Relaxed structures from a DFT study of Au on Cd's site in Mg3CdTe4 (P-43m)

They can include metastable forms and reference structures, such as a clean host or a free molecule. Learned potentials proposed many of the starting structures, and made any amorphous part.

A periodic cell (AuCd5Mg18Te24, charge +1), relaxed in r2SCAN+rVV10:
48
Lattice="6.4584 -6.4584 6.4584 6.4584 -6.4584 -6.4584 6.4584 12.9167 0" pbc="T T T"
Te 8.115 -4.807 -5.101
Te 11.249 4.813 -5.106
Te 11.336 -1.588 -4.813
Te 8.03 1.592 -4.819
Mg 9.656 -6.494 -3.379
Mg 6.463 -3.255 -3.365
Mg 12.904 3.256 -3.367
Mg 9.716 6.489 -3.381
Mg 9.68 0.002 -3.23
Te 4.886 -4.873 -1.731
Te 11.19 -4.859 -1.703
Te 8.108 -1.721 -1.691
Te 11.263 1.721 -1.694
Te 8.181 4.858 -1.703
Te 14.488 4.867 -1.732
Te 14.469 -1.638 -1.609
Te 4.902 1.639 -1.605
Te 11.24 -11.226 -1.336
Te 8.134 11.231 -1.343
Mg 16.015 -3.346 -0.079
Mg 3.356 3.35 -0.078
Cd 12.822 -6.454 -0.017
Mg 9.66 -3.289 0.024
Cd 6.527 -0.058 -0.012
Cd 12.843 0.059 -0.015
Mg 9.713 3.29 0.024
Cd 6.553 6.448 -0.009
Cd 12.917 6.456 0.021
Mg 3.398 -3.381 0.074
Mg 15.974 3.38 0.086
Te 11.264 -1.646 1.606
Te 8.106 1.652 1.606
Te 11.194 -8.036 1.7
Te 8.076 -4.867 1.718
Te 4.914 -1.71 1.677
Te 14.453 1.706 1.679
Te 11.297 4.868 1.719
Te 8.179 8.044 1.698
Mg 12.932 -3.196 3.221
Mg 9.687 0.005 3.19
Mg 6.436 3.198 3.22
Mg 9.651 -6.432 3.401
Mg 6.498 -3.278 3.375
Mg 12.874 3.276 3.376
Mg 9.721 6.437 3.401
Te 8.093 -1.574 4.846
Te 11.283 1.575 4.853
Au 6.459 -6.459 6.412

A periodic cell (AuCd5Mg18Te24, charge +1, atomic moments summing to 1.2 μB), relaxed in r2SCAN+rVV10 with forces of up to 0.11 eV/Å left:
48
Lattice="6.4584 -6.4584 6.4584 6.4584 -6.4584 -6.4584 6.4584 12.9167 0" pbc="T T T"
Te 8.006 -4.927 -4.949
Te 11.354 4.937 -4.949
Te 11.274 -1.652 -4.831
Te 8.093 1.655 -4.831
Mg 9.678 -6.496 -3.278
Mg 6.432 -3.252 -3.287
Mg 12.935 3.258 -3.29
Mg 9.687 6.5 -3.275
Mg 9.685 0.003 -3.245
Te 4.849 -4.844 -1.657
Te 11.229 -4.831 -1.664
Te 8.1 -1.681 -1.682
Te 11.276 1.682 -1.681
Te 8.14 4.83 -1.664
Te 14.525 4.843 -1.658
Te 14.51 -1.632 -1.617
Te 4.864 1.631 -1.61
Te 1.686 -1.656 -1.497
Te 17.693 1.652 -1.48
Cd 6.458 -6.459 0.018
Cd 12.886 -6.427 -0.009
Mg 9.667 -3.247 0.015
Mg 16.135 -3.223 -0.032
Cd 6.501 -0.039 -0.003
Cd 12.872 0.032 -0.006
Mg 3.235 3.224 -0.032
Mg 9.704 3.247 0.015
Cd 6.489 6.425 -0.005
Mg 3.317 -3.309 0.059
Mg 16.056 3.308 0.063
Te 11.269 -1.632 1.628
Te 8.1 1.636 1.629
Te 11.257 -8.056 1.655
Te 8.082 -4.84 1.676
Te 4.87 -1.671 1.665
Te 14.495 1.67 1.661
Te 11.287 4.844 1.677
Te 8.114 8.063 1.657
Mg 12.919 -3.212 3.226
Mg 9.685 0.002 3.23
Mg 6.448 3.214 3.225
Mg 9.69 -6.432 3.289
Mg 6.478 -3.262 3.306
Mg 12.89 3.259 3.301
Mg 9.687 6.44 3.293
Te 8.087 -1.617 4.851
Te 11.287 1.616 4.855
Au 12.923 6.448 6.253

A periodic cell (AuCd5Mg18Te24, charge +3), relaxed in r2SCAN+rVV10 with forces of up to 0.10 eV/Å left:
48
Lattice="6.4584 -6.4584 6.4584 6.4584 -6.4584 -6.4584 6.4584 12.9167 0" pbc="T T T"
Te 11.962 7.321 -5.162
Te 11.143 -1.75 -4.786
Te 8.073 1.637 -4.792
Te 8.075 -4.698 -4.589
Mg 9.71 -6.6 -3.191
Mg 12.873 -3.249 -3.242
Mg 9.646 -0.034 -3.24
Mg 6.453 -2.929 -3.064
Mg 13.321 2.783 -2.909
Mg 9.238 6.686 -2.802
Te 4.917 -4.9 -1.714
Te 11.212 -4.832 -1.693
Te 14.508 -1.626 -1.657
Te 11.248 1.594 -1.661
Te 4.77 1.59 -1.552
Te 8.028 4.651 -1.554
Te 14.621 4.735 -1.561
Te 8.12 -1.511 -1.477
Mg 15.811 -3.632 -0.39
Mg 3.14 3.25 -0.105
Cd 12.867 -6.375 -0.027
Mg 9.661 -3.273 -0.007
Cd 12.778 -0.116 -0.008
Cd 12.948 6.373 0.011
Mg 9.747 9.596 0.014
Cd 6.433 0.056 0.13
Mg 9.692 3.126 0.056
Cd 6.363 6.255 0.079
Mg 9.798 -9.669 0.188
Te 14.565 1.485 1.534
Te 8.065 -4.867 1.6
Te 4.797 -1.717 1.632
Te 11.338 4.723 1.588
Te 8.154 7.93 1.552
Te 11.318 -7.962 1.681
Te 11.242 -1.722 1.655
Te 8.11 1.619 1.736
Mg 12.923 3.098 3.128
Mg 9.673 -6.397 3.233
Mg 12.824 -3.304 3.25
Mg 6.566 -3.194 3.161
Mg 9.713 -0.065 3.236
Mg 9.721 6.263 3.154
Te 14.677 4.611 4.663
Te 11.21 8.134 4.729
Te 8.023 -1.588 4.829
Te 11.385 1.534 4.825
Au 12.893 6.252 5.542

A periodic cell (AuCd5Mg18Te24, charge -1), relaxed in r2SCAN+rVV10:
48
Lattice="6.4584 -6.4584 6.4584 6.4584 -6.4584 -6.4584 6.4584 12.9167 0" pbc="T T T"
Te 8.052 -4.859 -4.87
Te 11.341 4.881 -4.874
Te 11.292 -1.624 -4.84
Te 8.103 1.647 -4.839
Mg 9.65 -6.421 -3.264
Mg 6.488 -3.257 -3.267
Mg 12.903 3.277 -3.272
Mg 9.74 6.447 -3.272
Mg 12.918 -3.217 -3.228
Mg 9.696 0.008 -3.239
Te 8.109 -8.096 -1.637
Te 4.825 -4.803 -1.637
Te 11.286 -4.822 -1.638
Te 8.095 -1.625 -1.645
Te 14.578 -1.634 -1.648
Te 11.295 1.645 -1.645
Te 4.815 1.657 -1.648
Te 8.11 4.836 -1.649
Mg 9.735 -9.711 -0.037
Cd 6.466 -6.451 -0.018
Cd 12.928 -6.468 -0.004
Mg 3.2 -3.186 -0.035
Mg 9.688 -3.223 -0.005
Mg 16.199 -3.185 0.027
Cd 6.438 0.004 -0.016
Cd 12.95 0.017 -0.019
Mg 3.198 3.205 0.034
Mg 9.7 3.242 -0.003
Cd 6.481 6.48 -0.013
Te 11.286 -8.088 1.636
Te 8.099 -4.812 1.634
Te 4.818 -1.623 1.635
Te 11.297 -1.621 1.619
Te 8.09 1.643 1.624
Te 14.569 1.648 1.631
Te 11.288 4.835 1.633
Te 8.109 8.105 1.637
Mg 9.664 -6.484 3.246
Mg 6.425 -3.246 3.245
Mg 12.925 -3.221 3.222
Mg 9.695 0.009 3.223
Mg 12.961 3.27 3.242
Mg 9.734 6.509 3.254
Te 8.109 -1.637 4.808
Te 11.29 1.651 4.807
Te 8.059 -8.046 4.851
Te 4.883 -4.855 4.861
Au 6.487 -6.447 6.427

A periodic cell (AuCd5Mg18Te24, atomic moments summing to 0.6 μB), relaxed in r2SCAN+rVV10:
48
Lattice="6.4584 -6.4584 6.4584 6.4584 -6.4584 -6.4584 6.4584 12.9167 0" pbc="T T T"
Te 8.084 -4.823 -4.986
Te 11.28 4.834 -4.988
Te 11.317 -1.603 -4.82
Te 8.053 1.606 -4.822
Mg 9.65 -6.46 -3.328
Mg 6.466 -3.257 -3.319
Mg 12.902 3.261 -3.323
Mg 9.718 6.464 -3.325
Mg 12.901 -3.243 -3.229
Mg 9.684 0.002 -3.227
Mg 6.467 3.245 -3.229
Te 4.856 -4.849 -1.688
Te 11.226 -4.843 -1.669
Te 8.093 -1.679 -1.667
Te 11.279 1.681 -1.669
Te 8.144 4.843 -1.67
Te 14.518 4.847 -1.692
Te 14.516 -1.645 -1.618
Te 4.857 1.645 -1.615
Te 11.275 -11.275 -1.464
Te 8.099 11.273 -1.472
Cd 12.855 -6.468 -0.008
Mg 3.305 -3.29 0.016
Mg 9.662 -3.261 0.014
Mg 16.092 -3.285 -0.018
Cd 6.484 -0.032 -0.005
Cd 12.887 0.028 -0.008
Mg 3.28 3.287 -0.018
Mg 9.708 3.261 0.014
Mg 16.066 3.29 0.022
Cd 6.519 6.466 -0.005
Cd 12.917 6.456 0.005
Te 11.271 -1.642 1.621
Te 8.098 1.645 1.621
Te 11.221 -8.068 1.671
Te 8.078 -4.846 1.683
Te 4.866 -1.675 1.66
Te 14.5 1.674 1.658
Te 11.293 4.846 1.683
Te 8.151 8.072 1.672
Mg 9.685 0.003 3.214
Mg 9.655 -6.456 3.334
Mg 6.457 -3.27 3.322
Mg 12.915 3.268 3.321
Mg 9.719 6.458 3.334
Te 8.091 -1.608 4.834
Te 11.282 1.608 4.837
Au 6.461 -6.461 6.439

A periodic cell (AuCd5Mg18Te24, charge +2, atomic moments summing to 0.6 μB), relaxed in r2SCAN+rVV10:
48
Lattice="6.4584 -6.4584 6.4584 6.4584 -6.4584 -6.4584 6.4584 12.9167 0" pbc="T T T"
Te 8.09 -4.83 -5.088
Te 11.274 4.838 -5.091
Te 11.322 -1.597 -4.815
Te 8.042 1.601 -4.818
Mg 9.674 -6.501 -3.365
Mg 6.446 -3.24 -3.358
Mg 12.921 3.241 -3.36
Mg 9.696 6.501 -3.364
Mg 9.682 0.003 -3.231
Te 4.888 -4.875 -1.73
Te 11.191 -4.85 -1.698
Te 8.106 -1.719 -1.692
Te 11.268 1.719 -1.693
Te 8.18 4.848 -1.698
Te 14.486 4.871 -1.733
Te 14.473 -1.632 -1.601
Te 4.901 1.632 -1.595
Te 11.229 -11.226 -1.32
Te 8.143 11.23 -1.332
Mg 16.019 -3.35 -0.099
Mg 3.352 3.351 -0.098
Cd 12.816 -6.443 -0.016
Mg 9.656 -3.283 0.02
Cd 6.532 -0.065 -0.01
Cd 12.842 0.062 -0.014
Mg 9.718 3.282 0.018
Cd 6.56 6.437 -0.009
Cd 12.917 6.456 0.013
Mg 3.411 -3.391 0.08
Mg 15.96 3.393 0.091
Te 11.263 -1.65 1.609
Te 8.109 1.656 1.609
Te 11.194 -8.031 1.696
Te 8.067 -4.869 1.719
Te 4.916 -1.707 1.678
Te 14.45 1.706 1.679
Te 11.303 4.871 1.72
Te 8.179 8.038 1.693
Mg 12.928 -3.198 3.217
Mg 9.686 0.002 3.187
Mg 6.44 3.201 3.216
Mg 9.659 -6.422 3.385
Mg 6.498 -3.277 3.366
Mg 12.871 3.274 3.366
Mg 9.717 6.43 3.386
Te 8.08 -1.573 4.852
Te 11.293 1.571 4.86
Au 6.459 -6.459 6.379

A periodic cell (AuCd5Mg18Te24, charge +2, atomic moments summing to 0.6 μB), relaxed in r2SCAN+rVV10:
48
Lattice="6.4584 -6.4584 6.4584 6.4584 -6.4584 -6.4584 6.4584 12.9167 0" pbc="T T T"
Te 8.02 -5.061 -4.908
Te 11.204 -1.705 -4.87
Te 11.206 5.071 -4.802
Mg 6.398 -3.309 -3.308
Mg 9.645 -0.011 -3.311
Mg 12.884 3.279 -3.277
Mg 9.719 -6.561 -3.187
Mg 9.527 6.567 -3.103
Te 11.244 -4.827 -1.669
Te 8.059 -1.686 -1.749
Te 14.472 -1.613 -1.678
Te 4.875 1.589 -1.661
Te 11.238 1.644 -1.726
Te 4.786 -4.777 -1.61
Te 8.043 4.799 -1.606
Te 14.543 4.76 -1.632
Cd 12.949 -6.431 -0.07
Mg 9.682 -3.18 -0.057
Mg 16.117 -3.144 -0.062
Mg 3.203 3.123 -0.081
Mg 3.196 -3.163 0.009
Cd 6.481 -0.08 -0.022
Cd 12.873 0.056 -0.039
Mg 16.155 3.136 -0.013
Mg 9.656 3.174 -0.024
Cd 6.39 6.426 -0.004
Cd 12.906 6.449 -0.039
Au 6.446 12.716 -0.026
Te 11.318 -8.134 1.527
Te 8.107 -4.821 1.545
Te 14.554 -4.774 1.578
Te 11.269 -1.603 1.602
Te 8.079 1.582 1.626
Te 11.245 4.828 1.572
Te 8.032 8.131 1.59
Te 4.855 -1.695 1.67
Te 14.478 1.681 1.65
Mg 9.812 -6.384 3.054
Mg 9.597 6.399 3.134
Mg 6.514 -3.335 3.242
Mg 12.902 -3.211 3.186
Mg 9.698 0.001 3.237
Mg 6.424 3.196 3.177
Mg 12.846 3.314 3.235
Te 8.134 -7.88 4.762
Te 8.094 -1.671 4.804
Te 11.275 1.683 4.844
Te 11.315 7.87 4.85

A periodic cell (AuCd5Mg18Te24, charge +2, atomic moments summing to 1.9 μB), relaxed in r2SCAN+rVV10:
48
Lattice="6.4584 -6.4584 6.4584 6.4584 -6.4584 -6.4584 6.4584 12.9167 0" pbc="T T T"
Te 11.299 4.89 -4.954
Te 8.041 -4.91 -4.949
Te 11.259 -1.659 -4.856
Mg 9.693 -6.525 -3.258
Mg 6.412 -3.246 -3.281
Mg 9.661 -0.006 -3.288
Mg 12.91 3.218 -3.277
Mg 9.643 6.498 -3.259
Te 11.236 -4.837 -1.684
Te 8.094 -1.684 -1.708
Te 14.482 -1.616 -1.653
Te 11.237 1.657 -1.701
Te 8.091 4.819 -1.682
Te 14.526 4.799 -1.678
Te 11.27 8.083 -1.674
Te 4.855 1.597 -1.648
Te 17.767 1.559 -1.583
Mg 16.077 -3.242 -0.083
Mg 3.259 3.224 -0.084
Cd 12.889 -6.442 -0.046
Mg 9.678 -3.235 -0.027
Cd 6.486 -0.065 -0.036
Cd 12.847 0.035 -0.032
Mg 9.648 3.214 -0.03
Mg 16.104 3.241 0.01
Cd 6.449 6.424 -0.033
Cd 12.899 6.437 -0.03
Mg 9.698 9.653 0.005
Te 11.259 -8.086 1.607
Te 8.08 -4.852 1.599
Te 14.524 -4.813 1.598
Te 4.839 -1.682 1.625
Te 11.257 -1.632 1.606
Te 8.072 1.61 1.608
Te 14.497 1.661 1.624
Te 11.25 4.824 1.601
Te 8.078 8.076 1.608
Mg 9.687 -6.427 3.209
Mg 6.51 -3.258 3.223
Mg 12.895 -3.22 3.191
Mg 9.67 -0.006 3.203
Mg 6.433 3.203 3.187
Mg 12.832 3.238 3.226
Mg 9.65 6.409 3.204
Te 8.079 -1.634 4.819
Te 11.261 1.615 4.824
Te 14.479 4.884 4.885
Au 12.896 6.46 6.432

A periodic cell (AuCd5Mg18Te24, charge +1, atomic moments summing to 1.2 μB), relaxed in r2SCAN+rVV10 with forces of up to 0.11 eV/Å left:
48
Lattice="6.4584 -6.4584 6.4584 6.4584 -6.4584 -6.4584 6.4584 12.9167 0" pbc="T T T"
Te 8.128 -4.946 -4.963
Te 11.244 4.974 -4.946
Te 11.277 -1.64 -4.841
Te 8.096 1.656 -4.833
Mg 6.475 -3.291 -3.327
Mg 12.905 3.314 -3.33
Mg 9.741 -6.517 -3.245
Mg 9.696 0.012 -3.248
Mg 9.632 6.541 -3.244
Te 4.847 -4.81 -1.671
Te 8.115 -1.695 -1.703
Te 11.277 1.714 -1.702
Te 14.516 4.851 -1.672
Te 11.262 -4.832 -1.646
Te 14.467 -1.595 -1.631
Te 4.901 1.612 -1.64
Te 8.114 4.846 -1.649
Te 1.662 -1.546 -1.502
Te 17.663 1.588 -1.508
Mg 16.082 -3.195 -0.051
Mg 3.293 3.221 -0.071
Cd 6.447 -6.441 0.005
Cd 12.908 -6.446 -0.001
Mg 3.304 -3.246 0.025
Mg 9.682 -3.238 0.01
Cd 6.513 -0.069 -0.016
Cd 12.862 0.087 0.003
Mg 9.691 3.247 0.004
Mg 16.049 3.287 0.039
Cd 6.453 6.458 -0.023
Te 11.275 -8.098 1.632
Te 11.273 -1.61 1.623
Te 8.093 1.631 1.616
Te 8.085 8.121 1.612
Te 8.101 -4.849 1.657
Te 4.903 -1.699 1.675
Te 14.46 1.728 1.69
Te 11.258 4.871 1.654
Mg 12.928 -3.196 3.211
Mg 9.674 0.005 3.224
Mg 6.444 3.216 3.212
Mg 9.619 6.454 3.238
Mg 9.73 -6.437 3.251
Mg 6.494 -3.316 3.325
Mg 12.853 3.333 3.328
Te 8.096 -1.635 4.846
Te 11.252 1.651 4.845
Au 6.44 -6.429 6.403

A periodic cell (AuCd11Mg36Te48, charge -1), relaxed in r2SCAN+rVV10:
96
Lattice="6.4584 12.9167 6.4584 6.4584 6.4584 -12.9167 -6.4584 12.9167 -6.4584" pbc="T T T"
Te 1.596 20.969 -17.772
Mg 3.19 19.397 -16.181
Te 1.635 17.735 -14.554
Te 4.817 27.475 -14.555
Mg 3.225 16.148 -12.919
Cd -0.001 19.376 -12.935
Mg 3.229 22.604 -12.924
Te 4.822 11.273 -11.281
Te 1.636 14.55 -11.278
Te -1.633 17.742 -11.286
Te 4.827 17.738 -11.279
Te 1.635 21.009 -11.282
Te 4.827 24.195 -11.286
Mg 6.483 9.649 -9.723
Mg 3.233 12.907 -9.691
Mg -0.009 16.139 -9.684
Mg 6.469 16.15 -9.679
Mg 3.231 19.374 -9.685
Mg 0.004 22.607 -9.685
Mg 6.467 22.605 -9.685
Mg 3.236 25.838 -9.69
Mg 6.431 29.098 -9.727
Te 4.818 8.094 -8.101
Te 1.629 11.283 -8.089
Te 8.085 11.276 -8.098
Te -1.647 14.552 -8.096
Te 4.82 14.554 -8.093
Te 1.632 17.74 -8.091
Te 8.101 17.737 -8.087
Te 4.824 21.011 -8.09
Te 1.638 24.204 -8.09
Te 8.099 24.192 -8.085
Te 4.829 27.474 -8.101
Mg 3.23 9.681 -6.463
Au -6.442 12.92 -6.476
Cd -0.019 12.918 -6.459
Cd 6.471 12.922 -6.458
Mg 3.231 16.149 -6.452
Cd 6.479 19.381 -6.455
Mg 9.724 22.564 -6.485
Cd 6.455 25.831 -6.465
Mg -3.27 16.104 -6.426
Mg 9.733 16.185 -6.424
Cd -0.002 19.378 -6.445
Mg 3.231 22.607 -6.448
Te 11.329 17.784 -4.863
Te 1.636 8.091 -4.819
Te -1.642 11.279 -4.823
Te 4.825 11.282 -4.825
Te 1.634 14.55 -4.822
Te 8.102 14.558 -4.826
Te -1.642 17.734 -4.83
Te 4.827 17.747 -4.821
Te 1.632 21.014 -4.816
Te 8.102 21.013 -4.815
Te 4.824 24.204 -4.82
Mg 9.725 19.341 -3.267
Mg 3.222 6.446 -3.223
Mg -0.007 9.69 -3.233
Mg 3.23 12.915 -3.226
Mg -0.009 16.146 -3.229
Mg 6.468 16.149 -3.228
Mg -3.224 19.369 -3.222
Mg 3.227 19.378 -3.222
Mg 0.027 22.638 -3.191
Mg 6.455 22.598 -3.232
Mg 3.193 25.801 -3.196
Te 1.634 4.811 -1.633
Te -1.636 8.091 -1.635
Te 4.822 8.094 -1.638
Te 1.634 11.279 -1.631
Te -1.643 14.546 -1.642
Te 4.826 14.553 -1.635
Te 1.631 17.736 -1.631
Te 8.099 17.746 -1.636
Te 4.816 21.015 -1.63
Te 1.602 24.23 -1.601
Cd 0 6.445 0.001
Mg 3.235 9.691 0.01
Cd 0.001 12.932 0.002
Cd 6.462 12.922 0.019
Mg 3.231 16.146 0.009
Mg 9.685 16.14 -0.004
Cd 0.001 19.396 0
Cd 6.453 19.373 -0.004
Mg 3.192 22.636 -0.025
Te 1.638 8.09 1.638
Te 4.827 11.281 1.641
Te 1.645 14.545 1.645
Te 8.1 14.556 1.643
Te 4.832 17.735 1.64
Te 1.64 21.013 1.642
Mg 3.226 19.367 3.226
Mg 3.268 12.938 3.269
Mg 6.429 16.105 3.266
Te 4.86 14.511 4.86

A periodic cell (AuCd11Mg36Te48, atomic moments summing to 0.6 μB), relaxed in r2SCAN+rVV10:
96
Lattice="6.4584 12.9167 6.4584 6.4584 6.4584 -12.9167 -6.4584 12.9167 -6.4584" pbc="T T T"
Mg 3.229 12.891 -16.117
Te 1.618 17.748 -14.604
Te 4.814 27.434 -14.543
Mg 3.188 9.719 -12.864
Cd -0.034 12.938 -12.902
Cd 6.459 12.932 -12.91
Mg -3.238 16.129 -12.885
Mg 3.21 16.164 -12.948
Cd 0.007 19.369 -12.939
Cd 6.458 19.382 -12.912
Mg 3.228 22.579 -12.931
Cd 6.454 25.806 -12.902
Te 4.825 11.302 -11.27
Te 1.64 14.563 -11.291
Te 8.099 14.559 -11.269
Te -1.624 17.744 -11.285
Te 4.802 17.744 -11.293
Te 1.627 21.001 -11.285
Te 4.816 24.166 -11.28
Te 8.089 27.425 -11.258
Te 8.099 20.989 -11.244
Mg 6.476 9.645 -9.759
Mg -0.02 9.685 -9.658
Mg 3.226 12.929 -9.683
Mg 6.435 16.147 -9.701
Mg 0.02 16.163 -9.69
Mg 3.227 19.381 -9.682
Mg 0.01 22.605 -9.681
Mg 6.453 22.588 -9.669
Mg 3.227 25.812 -9.684
Mg 6.433 29.079 -9.747
Mg -3.258 12.915 -9.586
Mg 9.702 19.382 -9.598
Te 4.838 8.072 -8.137
Te 8.087 11.243 -8.122
Te 1.647 11.277 -8.094
Te -1.599 14.565 -8.086
Te 4.819 14.557 -8.085
Te 8.053 17.727 -8.085
Te 1.64 17.755 -8.073
Te 4.803 21.016 -8.067
Te 1.63 24.2 -8.068
Te 8.058 24.203 -8.064
Te 4.804 27.489 -8.111
Te 11.272 21.005 -7.955
Mg 3.248 9.663 -6.481
Cd 0.025 12.913 -6.45
Cd 6.453 12.888 -6.477
Mg 9.638 16.096 -6.486
Mg -3.184 16.188 -6.477
Cd 0.02 6.419 -6.437
Mg -3.194 9.63 -6.395
Mg 3.229 16.146 -6.444
Cd 0.021 19.405 -6.431
Cd 6.438 19.375 -6.442
Mg 3.219 22.612 -6.421
Te -4.814 14.537 -4.959
Te 11.289 17.73 -4.967
Te 1.648 8.09 -4.826
Te -1.599 11.267 -4.816
Te 4.823 11.264 -4.827
Te 1.65 14.544 -4.805
Te 8.075 14.517 -4.816
Te 4.814 17.738 -4.801
Te -1.604 17.75 -4.811
Te 1.633 21.037 -4.76
Te 8.063 21.01 -4.8
Te 4.795 24.22 -4.775
Mg -3.252 12.918 -3.308
Mg 9.716 19.349 -3.292
Mg 3.251 6.471 -3.227
Mg 0.027 9.682 -3.21
Mg 3.246 12.906 -3.216
Mg 0 16.128 -3.215
Mg 6.454 16.131 -3.22
Mg -3.233 19.359 -3.235
Mg 3.214 19.358 -3.198
Mg -0.004 3.195 -3.136
Mg 0.002 22.633 -3.135
Te -1.652 14.524 -1.656
Te 1.65 4.852 -1.631
Te -1.637 8.098 -1.637
Te 4.834 8.108 -1.615
Te 1.654 11.281 -1.612
Te 4.83 14.542 -1.608
Te 1.633 17.708 -1.604
Te 8.124 17.722 -1.65
Te 4.829 20.972 -1.608
Te 1.632 24.193 -1.466
Mg 3.251 9.704 0.038
Cd 6.462 12.915 0.039
Mg 3.233 16.124 0.039
Te 4.836 11.297 1.701
Te 8.088 14.538 1.695
Te 4.841 17.705 1.678
Au 6.453 12.924 6.45

A periodic cell (AuCd5Mg18Te24, net moment 1 μB), relaxed in HSE06:
48
Lattice="6.4584 -6.4584 6.4584 6.4584 -6.4584 -6.4584 6.4584 12.9167 0" pbc="T T T"
Te 8.084 -4.823 -4.986
Te 11.28 4.834 -4.988
Te 11.317 -1.603 -4.82
Te 8.053 1.606 -4.822
Mg 9.65 -6.46 -3.328
Mg 6.466 -3.257 -3.319
Mg 12.902 3.261 -3.323
Mg 9.718 6.464 -3.325
Mg 12.901 -3.243 -3.229
Mg 9.684 0.002 -3.227
Mg 6.467 3.245 -3.229
Te 4.856 -4.849 -1.688
Te 11.226 -4.843 -1.669
Te 8.093 -1.679 -1.667
Te 11.279 1.681 -1.669
Te 8.144 4.843 -1.67
Te 14.518 4.847 -1.692
Te 14.516 -1.645 -1.618
Te 4.857 1.645 -1.615
Te 11.275 -11.275 -1.464
Te 8.099 11.273 -1.472
Cd 12.855 -6.468 -0.008
Mg 3.305 -3.29 0.016
Mg 9.662 -3.261 0.014
Mg 16.092 -3.285 -0.018
Cd 6.484 -0.032 -0.005
Cd 12.887 0.028 -0.008
Mg 3.28 3.287 -0.018
Mg 9.708 3.261 0.014
Mg 16.066 3.29 0.022
Cd 6.519 6.466 -0.005
Cd 12.917 6.456 0.005
Te 11.271 -1.642 1.621
Te 8.098 1.645 1.621
Te 11.221 -8.068 1.671
Te 8.078 -4.846 1.683
Te 4.866 -1.675 1.66
Te 14.5 1.674 1.658
Te 11.293 4.846 1.683
Te 8.151 8.072 1.672
Mg 9.685 0.003 3.214
Mg 9.655 -6.456 3.334
Mg 6.457 -3.27 3.322
Mg 12.915 3.268 3.321
Mg 9.719 6.458 3.334
Te 8.091 -1.608 4.834
Te 11.282 1.608 4.837
Au 6.461 -6.461 6.439

A periodic cell (AuCd5Mg18Te24, charge -1), relaxed in HSE06:
48
Lattice="6.4584 -6.4584 6.4584 6.4584 -6.4584 -6.4584 6.4584 12.9167 0" pbc="T T T"
Te 8.065 -4.846 -4.857
Te 11.332 4.871 -4.865
Te 11.291 -1.621 -4.839
Te 8.104 1.644 -4.84
Mg 9.655 -6.425 -3.263
Mg 6.484 -3.254 -3.264
Mg 12.904 3.276 -3.269
Mg 9.738 6.447 -3.27
Mg 9.697 0.01 -3.235
Te 8.105 -8.09 -1.636
Te 4.827 -4.81 -1.634
Te 11.289 -4.821 -1.64
Te 8.094 -1.623 -1.643
Te 14.572 -1.631 -1.647
Te 11.298 1.644 -1.642
Te 4.822 1.65 -1.647
Te 8.107 4.839 -1.648
Mg 9.73 -9.707 -0.033
Cd 6.467 -6.451 -0.018
Cd 12.925 -6.466 -0.007
Mg 3.205 -3.19 -0.032
Mg 9.689 -3.224 -0.007
Mg 16.197 -3.185 0.026
Cd 6.442 0.004 -0.014
Cd 12.95 0.016 -0.016
Mg 3.201 3.207 0.028
Mg 9.7 3.242 -0.006
Cd 6.478 6.481 -0.012
Te 11.289 -8.082 1.632
Te 8.097 -4.813 1.629
Te 4.825 -1.622 1.631
Te 11.296 -1.618 1.619
Te 8.093 1.64 1.621
Te 14.565 1.644 1.629
Te 11.29 4.834 1.629
Te 8.103 8.103 1.633
Mg 9.664 -6.48 3.244
Mg 6.428 -3.246 3.244
Mg 12.927 -3.221 3.222
Mg 9.696 0.011 3.225
Mg 6.462 3.242 3.227
Mg 12.959 3.266 3.241
Mg 9.73 6.505 3.249
Te 8.073 -8.058 4.841
Te 4.868 -4.845 4.85
Te 8.104 -1.632 4.811
Te 11.292 1.649 4.812
Au 6.485 -6.448 6.43

A periodic cell (AuCd5Mg18Te24, net moment 1 μB), relaxed in HSE06:
48
Lattice="6.4584 -6.4584 6.4584 6.4584 -6.4584 -6.4584 6.4584 12.9167 0" pbc="T T T"
Te 11.292 4.891 -5.019
Te 8.097 -4.8 -4.929
Te 11.316 -1.596 -4.837
Te 8.09 1.647 -4.835
Mg 12.932 3.306 -3.354
Mg 9.674 -6.43 -3.305
Mg 6.491 -3.223 -3.293
Mg 9.725 6.506 -3.326
Mg 9.699 0.022 -3.239
Te 8.089 -8.065 -1.689
Te 4.869 -4.826 -1.684
Te 11.251 -4.824 -1.65
Te 8.111 -1.638 -1.653
Te 14.51 -1.638 -1.651
Te 11.302 1.716 -1.708
Te 8.156 4.857 -1.692
Te 4.857 1.638 -1.62
Te 17.723 1.59 -1.464
Te 8.094 11.249 -1.519
Mg 16.115 -3.248 -0.059
Mg 9.641 -9.626 0.022
Cd 6.475 -6.451 -0.009
Cd 12.894 -6.445 -0.004
Mg 3.303 -3.265 0.008
Mg 9.673 -3.235 0.016
Au 0.077 0.021 -0.028
Cd 6.471 -0.034 0.016
Cd 12.9 0.055 -0.045
Mg 3.274 3.268 -0.012
Mg 9.709 3.257 -0.015
Cd 6.523 6.466 -0.02
Te 11.295 -1.619 1.606
Te 8.106 1.651 1.613
Te 14.505 1.684 1.634
Te 11.293 4.847 1.649
Te 11.254 -8.056 1.66
Te 8.088 -4.837 1.678
Te 4.864 -1.679 1.684
Te 8.151 8.083 1.652
Mg 12.927 -3.209 3.223
Mg 9.684 -0.006 3.206
Mg 6.438 3.217 3.208
Mg 9.659 -6.47 3.318
Mg 6.458 -3.292 3.336
Mg 12.907 3.265 3.287
Mg 9.714 6.448 3.294
Te 8.097 -1.617 4.832
Te 11.283 1.608 4.819
